DFT results

At the r2SCAN level, a (001) film of MoCoGe (about 14 Å thick (on the ordered crystal's own axes), with Zr for the outermost Mo) shows a spin polarisation near the Fermi level of 8.13 % and a largest spin moment on one atom of 1.252 μB. At the PET-MAD-S 1.6 (machine-learned potential) level, BZrN2Cl [I-4m2] shows a volume of 13.8 Å³ per atom. At the r2SCAN level, Na2H6N4C4O5F [Cm, #8] (middle dopant–dopant configuration) shows a calculated widest gap near the Fermi level of 2.240 eV and a calculated gap between filled and empty levels of 2.240 eV. At the r2SCAN level, a (0 0 1)-oriented surface of Lu2Te3 [Fddd, #70] (18.9 Å slab) shows a calculated smallest direct gap of 1.206 eV. According to r²SCAN+SOC, Y4Al3Zn3 [Amm2, #38] (remark: doubtful: it includes the strain energy of another functional's geometry) has an energy of formation of -0.48 eV per atom. According to r2SCAN, Ba2CaTaO6 [C2/m] (remark: doubtful: it includes the strain energy of another functional's geometry) has an energy of formation of -3.09 eV per atom. According to LDA, a (0 1 0)-oriented surface of Rb2H2Te [C2/c, #15] (11.8 Å slab) has an electron affinity of 1.58 eV. At the r2SCAN level, ordered Ta1.5Nb1.5Pt [R32, #155] shows an energy of formation of -0.46 eV per atom. According to r2SCAN, Ti substituting for Sc in a sheet of ScSe2 (1 in 12) has a substitution energy of 1.59 eV. According to r2SCAN, the V_Al× defect (site 7 of 7) in ordered In0.125Al0.875P0.25As0.75 [R3m, #160] (48-atom host supercell) has a mean outward shift of the defect site's first shell of neighbours of -0.144 Å and a largest shift of a host atom of 0.155 Å. At the r2SCAN level, a (1 1 0)-oriented surface of Hf2Ru [P4/mmm, #123] (9.1 Å slab) shows a density of states within about 0.2 eV of the Fermi level of 0.634 states/eV per atom. At the rVV10 level, a neutral Se vacancy (next to 1 Mo and 2 V) in WMo2VSe8 [Pmm2] (24-atom cell, from the pure elements) shows a defect formation energy of 2.32 eV. At the LDA level, ordered Zr0.5Ti0.5TeSe [P2/m, #10] shows a density of states within about 0.4 eV of the Fermi level of 0.416 states/eV per atom. At the r2SCAN level, the Ag_Pd defect (site 1 of 3) in Ca2Pd4ZnGe3 [P-4m2, #115] (substituted fraction x = 1/16) shows a lattice constant a of 4.295 Å, a lattice constant c of 10.18 Å, a mean distance from the doped site to its 4 nearest neighbours of 2.606 Å and a change in volume per atom of 0.445 %. According to r2SCAN, a neutral N interstitial in K2ZrTaO6 [Fm-3m] (30-atom cell) has a density of states within about 0.4 eV of the Fermi level of 0.086 states/eV per atom. According to PBEsol+DMFT, MnFeAl [P4/nmm] has a largest lasting moment of a d shell in the paramagnet of 1.017 μB, a largest instantaneous moment of a d shell of 2.034 μB and a mass enhancement of the quasiparticles of 2.110.